First-principles data

Compound; Symmetry; System; Method; Remark; Result
Zn at the Σ5 (210)[001] symmetric tilt grain boundary in fcc Rh; -; substituting for Rh, 1.24 solute atoms per nm²; LAK + Landauer transport; "the same calculation in r2SCAN missed its lab check on pure metals' clean boundaries; may not be converged"; "specific resistance added to the clean boundary's 0.067 fΩ m²; specific resistance 0.369 fΩ m²; mean electron reflection probability 46.7 %; Landauer conductance per area 1.266 ×10¹⁵ S/m²"
rhombohedral Al5Mo; R-3c; 0.2 at% Mo above stoichiometry; PBEsol + transition-state theory with r2SCAN vibrations; "the same calculation in r2SCAN missed its lab check on diffusion in compounds; a lower path may exist"; "Arrhenius activation energy at 300 °C of the net-transport (not tracer) diffusivity of Mo (in the basal plane) 2.11 eV; log10 of the net-transport (not tracer) diffusivity of Mo in cm²/s at 100 °C (in the basal plane) -32.4; log10 of the net-transport (not tracer) diffusivity of Mo in cm²/s at 300 °C (in the basal plane) -22.4; log10 of the net-transport (not tracer) diffusivity of Mo in cm²/s at 400 °C (in the basal plane) -19.7"
solid Cu(C9H13N2)2 (C9H13N2 has SMILES C(=C1CCC[N-]1)C1=NCCC1); -; molecular crystal, space group C2/c, Z = 4 in the primitive cell; r2SCAN-D4//rev-vdW-DF2; the same calculation in rev-vdW-DF2 missed its lab check on differences between like compounds; "static sublimation energy (no vibrations) 131.8 kJ/mol; sublimation enthalpy at 298 K (estimated as the static energy minus 2RT) 126.8 kJ/mol; D4 dispersion part of the static sublimation energy 89.7 kJ/mol"
amorphous HfO2 film surface with an areal OH density of 6.7/nm²; -; "HfCl4 adsorbed on a full inhibitor layer of butylphosphonic acid (bound by BuPO3H2 + OH* → PC4H10O3* + H2O; 3.3 per nm²), 1.19 nm² of surface per supercell"; transition-state theory on ωB97M-V//r2SCAN+rVV10; "not checked against measurements; it binds more strongly between the inhibitors; one patch of a glass that a learned potential made; rates may be too high at low temperature; with estimated vibrations"; "Arrhenius activation energy of molecular desorption (250 °C) 1.50 eV; log10 of the rate constant of molecular desorption in s⁻¹ (150 °C) -0.5; log10 of the rate constant of molecular desorption in s⁻¹ (250 °C) 3.0; log10 of the rate constant of molecular desorption in s⁻¹ (350 °C) 5.3"
tetragonal molybdenum disilicide; I4/mmm; Ru_Mo at the (110) stacking fault, rigid-body shift (1/4)[1-11]; r²SCAN; -; "Bader charge of Ru (on the site nearest the fault plane) -0.72 e; distance from Ru to its nearest atom (on the site nearest the fault plane) 2.585 Å; Bader charge of Ru (far from the fault) -0.69 e; distance from Ru to its nearest atom (far from the fault) 2.619 Å; relaxation volume (far from the fault) -2.0 Å³"
MeSO3H adsorbed on TiN(111), with a full layer of O in the places of the next N; -; coverage 1.08 per nm², reacted: split into CH3SO3 (on Ti) and H (on O), 1 O-H bond opened; r2SCAN+rVV10; "not checked against measurements; an idealized termination; other products may be lower"; reactive adsorption energy from the gas (negative if exothermic) -1.65 eV
wurtzite GaN alloyed with In at 33.3% of the cation sites; -; (0001) film, +2% biaxial strain, one Ga32In16N48 SQS, lowest-barrier unconstrained switching path found, 48 f.u.; r2SCAN+rVV10; -; "volume per cation site (at the transition state) 26.33 Å³; c/a ratio (at the transition state) 1.601; computed band gap (at the transition state) 1.05 eV"
a 6-atom Al cluster on bare MgO(100); -; lowest form found, unreacted with the surface; HSE06+D3(BJ)//r2SCAN+rVV10; the same calculation in r2SCAN+rVV10 missed its lab check; "binding energy per atom against isolated adatoms (positive if bound) 1.21 eV; binding energy per atom against free atoms (positive if bound) 2.73 eV; energy to split into adsorbed clusters of 4 and 2 atoms 1.22 eV"